| formula | space group | case | method | theoretical band gap E_g [eV] |
|---|---|---|---|---|
| Rb₂CuVS₄ | #70 | - | DFT-r2SCAN | 1.45 |
| HfTiNbSn | #99 | - | DFT-PBEsol | 0.00 |
| Au₄InSnSb₂ (100) | #139 | film 8.5 angstroms in thickness | DFT-HSE06 | 0.00 |
| ordered In₀.₃₇₅Ga₀.₆₂₅As₀.₈₇₅Sb₀.₁₂₅ | #6 | - | SCAN+rVV10 | 0.00 |
| CuAl₅ | #123 | - | HISS | 0.00 |
| LaPd5Al2 | I4/mmm | - | DFT-HSE06 | 0.00 |
| V₂Se₃ (010) | #8 | film 20.6 angstroms in thickness | BEEF-vdW | 0.00 |
| Zn2HgSe3 | P1 | - | r2SCAN+D3(BJ) | 0.62 |